Computed values

HSE06 predicts that Ba3ZnIrO6 (C2/c) has a maximum absolute site-projected moment within Ir spheres of 0.51 μB.
HSE06 predicts that SrFe12O19 (SrM) (P63/mmc) has a maximum absolute site-projected moment within Fe spheres of 4.01 μB and a maximum absolute site-projected moment within O spheres of 0.39 μB.
HSE06 predicts that Rb2(O2)Br (C2/m) has a maximum absolute site-projected moment within O spheres of 0.32 μB.
HSE06 predicts that BaNiRuO6 (C2) has a maximum absolute site-projected moment within Ni spheres of 0.89 μB and a maximum absolute site-projected moment within Ru spheres of 0.52 μB.
HSE06 gives Ba2MnPuO6 (Fm-3m) a maximum absolute site-projected moment within Mn spheres of 3.90 μB, a maximum absolute site-projected moment within Pu spheres of 2.71 μB and a maximum absolute site-projected moment within O spheres of 0.10 μB.
HSE06 predicts that Ni3Mo2O8(TeO3) (C2/m) has a maximum absolute site-projected moment within Ni spheres of 1.71 μB.
HSE06 predicts that C7H12Cl3CuNO (P-1) has a maximum absolute site-projected moment within Cu spheres of 0.69 μB.
HSE06 gives RbBiNiCl6 (P312) a maximum absolute site-projected moment within Ni spheres of 1.71 μB.